Crystal, Space group, Method, Largest atomic magnetic moment [Bohr magnetons], Saturation magnetization [T], Spin polarization ratio at the Fermi energy (absolute value) [%], FM stabilisation energy against the most favourable competing order [meV per magnetic atom]
LaVN2, "P4/nmm, #129", PBE, 0.19, 0.00, 0.0, 0.0